At the PBEsol level, hP12-WB$_{2}$ shows a rigidity modulus of 234 GPa and an elastic modulus (E) of 571 GPa.
At the r2SCAN level, murdochite-type Ni$_{6}$MnO$_{8}$ shows a rigidity modulus of 91 GPa and an elastic modulus (E) of 235 GPa.
At the r2SCAN level, Hf$_{3}$ZrO in R$\bar{3}$ shows a rigidity modulus of 79 GPa and an elastic modulus (E) of 200 GPa.
According to r2SCAN, B2 RuGa in Pm-3m has a rigidity modulus of 104 GPa and an elastic modulus (E) of 270 GPa.
According to r2SCAN, Au$_{9}$Si$_{2}$O$_{8}$(NO$_{3}$) in P1 has a rigidity modulus of 13 GPa and an elastic modulus (E) of 34 GPa.
At the r2SCAN level, MgSb$_{2}$O$_{6}$ in P$\bar{3}$1m shows a rigidity modulus of 70 GPa and an elastic modulus (E) of 178 GPa.
According to r²SCAN+rVV10, Na2PbI4 in Cmmm has a rigidity modulus of 8 GPa and an elastic modulus (E) of 21 GPa.
At the r2SCAN level, LiPd$_{3}$ in Pm$\bar{3}$m shows a rigidity modulus of 42 GPa and an elastic modulus (E) of 114 GPa.
At the r²SCAN+rVV10 level, B1 LaS shows a rigidity modulus of 42 GPa and an elastic modulus (E) of 109 GPa.
At the r²SCAN+rVV10 level, BaSn$_{2}$P$_{2}$ in P4$_{2}$mc shows a rigidity modulus of 20 GPa and an elastic modulus (E) of 52 GPa.
According to r2SCAN, LiPN2 in I-42d has a rigidity modulus of 107 GPa and an elastic modulus (E) of 258 GPa.
According to PBEsol, GaZr$_{6}$N$_{4}$ in Cmcm has a rigidity modulus of 106 GPa and an elastic modulus (E) of 269 GPa.
According to r2SCAN, L12 Pt$_{3}$Ga has a rigidity modulus of 87 GPa and an elastic modulus (E) of 232 GPa.
At the r²SCAN+rVV10 level, In$_{8}$MoAs$_{7}$S$_{32}$ in I$\bar{4}$ shows a rigidity modulus of 12 GPa and an elastic modulus (E) of 30 GPa.
At the r2SCAN level, LaCoGe in P4/nmm shows a rigidity modulus of 36 GPa and an elastic modulus (E) of 90 GPa.
According to r2SCAN, SrZrNi$_{2}$As$_{2}$ in P6$_{3}$/mmc has a rigidity modulus of 51 GPa and an elastic modulus (E) of 133 GPa.